When Sr$_{5}$Nb$_{5}$O$_{17}$ (Immm, #71) is calculated with r2SCAN, the net spin moment is 0.00 μ_B/atom.
We ran r2SCAN on YRh$_{2}$Ge$_{2}$ (I4/mmm, #139) and found that its net spin moment is 0.00 μ_B/atom.
When I-phase copper(I) tetrathiomolybdate is calculated with r²SCAN+rVV10, the net spin moment is 0.00 μ_B/atom.
We ran r2SCAN on ErRhPb (P$\bar{6}$2m, #189) (remark: 4f moments left out) and found that its net spin moment is 0.00 μ_B/atom.